First-principles data

HSE06 ΔSCF on r2SCAN geometries predicts that the O atom (of those within 4 Å) whose 1s level changes most at an O vacancy (charge +2) in amorphous Ga-Zn-O with Ga:Zn = 2:1 (remark: not checked against measurements; a learned potential made the glass; without the cell's charged background, about 0.2 eV higher per unit of positive charge; some sites include a lasting rearrangement of the glass) has a site-averaged O 1s CLS (34 sites, site BE minus mean O BE in the defect-free film) of 0.43 eV, an E_b(O 1s, lowest of 34 sites) − E_b(O 1s, defect-free film mean) of -0.64 eV, a ΔBE(O 1s) relative to the O mean in the defect-free film (max of 34 sites) of 1.32 eV, an O 1s core-level binding energy shift relative to the O average in the defect-free film, averaged over the 14 sites bonded to 2 Ga and 1 Zn of 0.33 eV, an O 1s core-level binding energy shift relative to the O average in the defect-free film, averaged over the 3 sites bonded to 2 Ga and 2 Zn of 0.43 eV and an average O 1s binding energy shift of the 9 O atoms coordinated by 3 Ga, with respect to the O average in the defect-free film of 0.81 eV.

PBEsol ΔSCF on HSE06 geometries predicts that an O atom (bonded to 1 H at 0.97 Å, 2 In at 2.14 to 2.20 Å and 1 Zn at 2.21 Å; bonded to the added H; 0.6 Å into the amorphous InGaZnO4 from the interface) at a Ga vacancy with added H (charge -2; 1.1 Å into the amorphous InGaZnO4 from the interface) in a stack of amorphous SiO2 on amorphous InGaZnO4 (model 2) (remark: atoms' shifts narrowly missed their lab check; one small model of the interface; includes a wider rearrangement of the stack; atoms move off their sites) has an O 1s chemical shift from the average binding energy in the bulk-like region of the amorphous InGaZnO4 in the absence of the defect of 0.84 eV, an O 1s initial-state shift with respect to the average binding energy in the interior of the amorphous InGaZnO4 without the defect of 0.02 eV and a core-hole relaxation contribution to the O 1s chemical shift vs. the defect-free a-InGaZnO4 interior average of 0.82 eV.

HSE06 ΔSCF on r2SCAN geometries predicts that an O atom (neighbours Ga at 1.81 Å (which has 4 O), Zn at 1.91 Å (4 O), In at 2.24 Å (5 O); 3.52 Å from the defect) at an O vacancy holding one H (charge -1; as H on metal; the missing O was bonded to 2 In and 2 Zn; nearest metals In at 1.7 Å, In at 2.1 Å, Zn at 2.3 Å, Zn at 2.3 Å and In at 3.2 Å) in amorphous In-Ga-Zn oxide (In:Ga:Zn = 4:2:3) (remark: not checked against measurements; a learned potential made the glass; metals trap two of the electrons, and in HSE06 such forms are almost never as stable as charge +1; without the cell's charged background, about 0.2 eV higher per unit of positive charge) has an O 1s BE shift vs. mean O BE of the defect-free film of -0.36 eV.

HSE06 ΔSCF on r2SCAN+rVV10 geometries gives an O atom (bonded to C and Si, and to Al of the surface) of intact adsorbed SiPh(OMe)3 on OH-terminated amorphous Al2O3 (7.2 OH nm⁻²) (adsorbate coverage of 0.45 per nm²) (remark: not checked against measurements; one small patch, and a learned potential made the glass; the surface is metastable, as it has a lower form) a core-level O 1s binding-energy shift (relative to O bonded to C and Si in gaseous SiPh(OMe)3, 1.42 and 1.63 Å from its heavy neighbours) of 1.01 eV.

PBEsol ΔSCF on HSE06 geometries predicts that an O atom (bonded to 3 Al at 1.75 to 1.93 Å; 1.2 Å from the defect's centre; 3.1 Å into the amorphous Al2O3 from the interface) at an O vacancy (charge +2; 3.1 Å into the amorphous Al2O3 from the interface) in a stack of HfO2 on Al2O3 (both amorphous) (remark: atoms' shifts narrowly missed their lab check; one small model of the interface; atoms move off their sites; the defect has rebonded away from its first site) has a change in the same atom's O 1s binding energy on introducing the defect of 1.26 eV, a contribution of initial-state effects to the oxygen 1s XPS shift compared with the same atom without the defect of 1.26 eV and a final-state contribution to the O 1s core-level shift relative to the same atom without the defect of 0.00 eV.

HSE06 ΔSCF on r2SCAN geometries gives the complex formed by Ge substituting for In and Zn substituting for In (GeIn–ZnIn) in c-diindium trioxide (charge 0, on the In site with 6 O at 2.18 Å and the In site with 6 O at 2.13 to 2.23 Å, atom: O with 1 Ge at 1.88 Å and 2 In at 2.15 to 2.21 Å, 1.9 Å from the defect) (remark: such values missed their lab check) an O 1s core-level shift relative to the perfect crystal of -0.16 eV.

PBEsol ΔSCF on r2SCAN geometries gives the complex formed by La substituting for Zr and Ta substituting for Zr (LaZr–TaZr) in baddeleyite (zirconium(IV) oxide) (charge 0, atom: O with 1 Ta at 1.96 Å and 2 Zr at 2.16 to 2.21 Å, 2.0 Å from the defect) (remark: such values missed their lab check) a ΔE_B(O 1s) relative to the same site in the perfect lattice of 0.37 eV and an O 1s core-level shift with respect to the site-averaged pristine bulk value of 0.15 eV.

all-electron r2SCAN ΔSCF on r2SCAN+rVV10 geometries predicts that an O atom (bonded to W) of gaseous tetrachlorooxotungsten (WOCl4) (isolated molecule) (remark: its lab check passed, but lacked some of these elements) has an E_B(O 1s) − E_B(O 1s of O bonded to 2 H in gas-phase H2O) of -1.02 eV.

r2SCAN ΔSCF on HSE06 geometries gives an O atom (bonded to 2 Si at 1.65 to 1.66 Å with an angle of 142°; 2.1 Å from the defect's centre; 0.1 Å into the Si0.5Ge0.5 from the Si0.5Ge0.5/SiO2 interface at the channel's upper face) at a Si dangling bond (backed by one Ge, one O and one Si) with added F (charge 0; 0.2 Å into the Si0.5Ge0.5 from the Si0.5Ge0.5/SiO2 interface at the channel's upper face) in a stack of HfO2/SiO2 dielectric stack on the (001) surface of Si0.5Ge0.5 constrained in plane to the Si lattice constant (remark: atoms' shifts narrowly missed their lab check; one small model of the interface; the alloy is an ordered stand-in) a change in the same atom's O 1s binding energy on introducing the defect of 0.17 eV.

LAK ΔSCF on r2SCAN geometries predicts that an O atom (neighbours Ga at 1.88 Å (which has 5 O), Zn at 1.94 Å (5 O), Zn at 2.03 Å (4 O), In at 2.31 Å (6 O); 2.54 Å from the defect) at interstitial H (charge -1; as H on metal; nearest metals Zn at 1.7 Å, Zn at 1.9 Å, In at 2.3 Å, Ga at 2.4 Å and Zn at 3.1 Å) in a-InGaZnO (In:Ga:Zn = 5:1:3) (remark: not checked against measurements; a learned potential made the glass; usually not the lowest form at this charge; without the cell's charged background, about 0.2 eV higher per unit of positive charge) has an O 1s BE shift vs. mean O BE of the defect-free film of -0.32 eV.

HSE06 ΔSCF gives an O atom (bonded to 1 Si at 1.61 Å and 1 Hf at 2.15 Å with an angle of 125°; 6.3 Å from the defect's centre; 0.7 Å into the amorphous SiO2 from the interface) at interstitial H (charge -1; 0.4 Å into the amorphous SiO2 from the interface) in a stack of o-Hf0.5Zr0.5O2(100)/a-SiO2 heterostructure (remark: atoms' shifts narrowly missed their lab check; one small model of the interface; the alloy is an ordered stand-in) a change in the same atom's O 1s binding energy on introducing the defect of -0.20 eV.

LAK ΔSCF on r2SCAN geometries gives an O atom (neighbours Ga at 1.86 Å (which has 4 O), Ga at 1.93 Å (5 O), In at 2.28 Å (6 O), In at 2.37 Å (6 O)) in a-InGaZnO (In:Ga:Zn = 3:2:1) (quenched sample no. 8, free of defects) (remark: not checked against measurements; a learned potential made the glass) an O 1s BE shift vs. mean O BE of the defect-free film of 0.43 eV.

r2SCAN ΔSCF gives an O atom (neighbours Ga at 1.82 Å (which has 4 O), Ga at 1.93 Å (5 O), In at 2.09 Å (6 O); 2.7 Å from the defect) at an O vacancy holding one H (charge -1; as H on metal; the missing O was bonded to 1 In and 2 Ga; nearest metals Ga at 1.7 Å, Ga at 1.9 Å, In at 1.9 Å, In at 3.2 Å and In at 3.3 Å) in amorphous In-Ga-O with In:Ga = 2:1 (remark: not checked against measurements; a learned potential made the glass; it may ionize in a larger cell; metals trap two of the electrons, and in HSE06 such forms are almost never as stable as charge +1; without the cell's charged background, about 0.2 eV higher per unit of positive charge) an O 1s BE shift vs. mean O BE of the defect-free film of -0.01 eV.

HSE06 ΔSCF predicts that an O atom (bonded to 4 Al at 1.78 to 2.16 Å; 4.9 Å from the defect's centre; 3.3 Å into the amorphous Al2O3 from the interface) at interstitial H (charge +1; 1.8 Å into the amorphous Al2O3 from the interface) in a stack of amorphous ZrO2 on amorphous Al2O3 (remark: atoms' shifts narrowly missed their lab check; one small model of the interface; includes this model's interface dipole) has an O 1s chemical shift from the average binding energy in the bulk-like region of the amorphous ZrO2 in the absence of the defect of 1.50 eV.

r2SCAN ΔSCF on HSE06 geometries predicts that an O atom (bonded to 1 H at 0.96 Å, 1 Zn at 1.92 Å and 1 In at 2.19 Å; bonded to the added H; 5.9 Å into the amorphous InGaZn4O7 from the interface) at Sn on Zn's site with added H (charge +1; 6.2 Å into the amorphous InGaZn4O7 from the interface) in a stack of Al2O3 on InGaZn4O7 (both amorphous) (remark: atoms' shifts narrowly missed their lab check; one small model of the interface; includes a wider rearrangement of the stack) has an O 1s chemical shift from the average binding energy in the bulk-like region of the amorphous InGaZn4O7 in the absence of the defect of 1.79 eV.

r2SCAN ΔSCF predicts that the complex formed by S substituting for O and Y substituting for Hf (SO–YHf) in baddeleyite-type hafnium(IV) oxide (charge +3, on the O site with 3 Hf at 2.04 to 2.14 Å, atom: O with 1 S at 1.73 Å, 2 Hf at 2.17 to 2.34 Å and 1 Y at 2.28 Å, 1.7 Å from the defect) (remark: such values missed their lab check) has a ΔE_B(O 1s) relative to the same site in the perfect lattice of 2.14 eV, an O 1s core-level shift with respect to the site-averaged pristine bulk value of 1.90 eV, an initial-state term of ΔE_B(O 1s) (defective minus perfect crystal, same site) of 2.27 eV and a final-state term of the O 1s CLS (referenced to the equivalent site in the defect-free bulk) of -0.13 eV.

r2SCAN ΔSCF on HSE06 geometries predicts that an O atom (bonded to 1 Si at 1.53 Å; 0.0 Å from the defect's centre; 5.4 Å into the amorphous SiO2 from the interface) at an O dangling bond (backed by one Si) (charge -1; 5.4 Å into the amorphous SiO2 from the interface) in a stack of SiO2 on Si(001) under 1.5% biaxial compression (remark: atoms' shifts narrowly missed their lab check; one small model of the interface) has an O 1s chemical shift from the average binding energy in the bulk-like region of the amorphous SiO2 in the absence of the defect of -5.40 eV.

PBEsol ΔSCF on HSE06 geometries gives an O atom (bonded to 1 Si at 1.62 Å and 1 Hf at 2.06 Å with an angle of 137°; 2.1 Å from the defect's centre; 0.3 Å into the amorphous HfO2 from the SiO2/HfO2 interface nearest the channel's upper face) at an O vacancy (charge +2; 0.9 Å into the amorphous HfO2 from the SiO2/HfO2 interface nearest the channel's upper face) in a stack of HfO2/SiO2 bilayer on (110) silicon (remark: atoms' shifts narrowly missed their lab check; one small model of the interface; includes a wider rearrangement of the stack; a final state kept from drawing electrons into an empty level) a change in the same atom's O 1s binding energy on introducing the defect of 0.00 eV, a contribution of initial-state effects to the oxygen 1s XPS shift compared with the same atom without the defect of 0.09 eV and a final-state contribution to the O 1s core-level shift relative to the same atom without the defect of -0.09 eV.

r2SCAN ΔSCF on HSE06 geometries gives an O atom (bonded to 3 Hf at 2.05 to 2.12 Å; 0.3 Å from the defect's centre; 3.1 Å into the monoclinic HfO2 from the interface) at an O vacancy (charge +2; 3.4 Å into the monoclinic HfO2 from the interface) in a stack of monoclinic HfO2(001) on amorphous SiO2 (remark: atoms' shifts narrowly missed their lab check; one small model of the interface; atoms move off their sites; the defect has rebonded away from its first site) an O 1s XPS chemical shift from the mean line inside the monoclinic HfO2 layer of the defect-free stack of 0.62 eV.

HSE06 ΔSCF gives an O atom (bonded to 3 Al at 1.75 to 1.94 Å; 3.4 Å from the defect's centre; 5.0 Å into the amorphous Al2O3 from the interface at the C face (000-1) of 4H-SiC) at an O vacancy (charge 0; 5.3 Å into the amorphous Al2O3 from the interface at the C face (000-1) of 4H-SiC) in a stack of Al2O3 on 4H-SiC(0001) (remark: atoms' shifts narrowly missed their lab check; one small model of the interface) an O 1s chemical shift from the average binding energy in the bulk-like region of the amorphous Al2O3 in the absence of the defect of -0.79 eV.

r2SCAN ΔSCF on HSE06 geometries gives an O atom (bonded to 2 Al at 1.71 to 1.76 Å with an angle of 128°; 3.6 Å from the defect's centre; 3.6 Å into the amorphous Al2O3 from the other interface) at an O vacancy (charge -2; 4.4 Å into the amorphous Al2O3 from the interface) in a stack of Al2O3 on SiO2 (both amorphous) (remark: atoms' shifts narrowly missed their lab check; one small model of the interface; includes a wider rearrangement of the stack) a change in the same atom's O 1s binding energy on introducing the defect of -2.44 eV.

PBEsol ΔSCF on HSE06 geometries predicts that an O atom (bonded to 2 Ge at 1.74 to 1.76 Å with an angle of 151°; 3.0 Å from the defect's centre; 1.3 Å into the amorphous GeO2 from the interface) at an O vacancy (charge 0; 0.1 Å into the amorphous GeO2 from the interface) in a stack of GeO2/Ge(001) (remark: atoms' shifts narrowly missed their lab check; one small model of the interface) has a change in the same atom's O 1s binding energy on introducing the defect of -0.47 eV, a contribution of initial-state effects to the oxygen 1s XPS shift compared with the same atom without the defect of -0.17 eV and a final-state contribution to the O 1s core-level shift relative to the same atom without the defect of -0.30 eV.

PBEsol ΔSCF on HSE06 geometries gives an O atom (bonded to 1 C at 1.46 Å and 1 Si at 1.66 Å with an angle of 108°; 6.2 Å from the defect's centre; 1.0 Å into the amorphous SiO2 from the interface) at interstitial H (charge +1; 1.3 Å into the amorphous SiO2 from the interface) in a stack of heterostructure of SiO2 on 4H-SiC with (1-100) substrate orientation (remark: atoms' shifts narrowly missed their lab check; one small model of the interface) a change in the same atom's O 1s binding energy on introducing the defect of 0.28 eV, a contribution of initial-state effects to the oxygen 1s XPS shift compared with the same atom without the defect of 0.29 eV and a final-state contribution to the O 1s core-level shift relative to the same atom without the defect of -0.01 eV.

HSE06 ΔSCF on r2SCAN geometries gives an O atom (of a hydroxyl; neighbours Ga at 1.83 Å (which has 4 O), Zn at 1.97 Å (5 O); H at 1.002 Å; 1.0 Å from the defect) at interstitial H (charge -1; as a hydroxyl; nearest metals Ga at 2.4 Å, Zn at 2.4 Å, In at 2.5 Å, In at 2.8 Å and Ga at 3.3 Å) in amorphous InGaZnO4 cooled from the melt at 3 K/ps (remark: a learned potential made the glass; it may ionize in a larger cell; metals trap two of the electrons, and in HSE06 such forms are almost never as stable as charge +1; includes a lasting rearrangement of the glass; without the cell's charged background, about 0.2 eV higher per unit of positive charge) an O 1s BE shift vs. mean O BE of the defect-free film of 1.39 eV.